Calculated properties

Formula; Case; Functional; Remark; Result
amorphous SiO2 with 4.1 OH per nm²; "MoCl5 adsorbed on a full inhibitor layer of CF3COOH (bound by CF3COOH + OH* → C2O2F3* + H2O; 3.4 per nm²), 1.45 nm² cell, gas at 10 Pa"; transition-state theory on r2SCAN+rVV10; "not checked against measurements; one patch of a glass that a learned potential made; the slab has a lower form; with estimated vibrations"; log10(θ) at adsorption-desorption equilibrium for the intact molecule, 400 °C, reactions ignored -8.8
amorphous Si3N4 with surface densities of 4.3 NH2 and 4.3 NH per nm²; bis(cyclopentadienyl)cobalt adsorbed, 1.16 nm² cell, gas at 10 Pa; transition-state theory on r2SCAN+rVV10; "not checked against measurements; one patch of a glass that a learned potential made; the slab has a lower form"; log10(θ) at adsorption-desorption equilibrium for the intact molecule, 250 °C, reactions ignored -6.6